Calculated properties

- tin mercury sulfide SnHgS2 (space group R3m, #160), at the lattice parameters of PbHgS2: rev-vdW-DF2 (remark: doubtful) average electron effective mass 0.25 m_e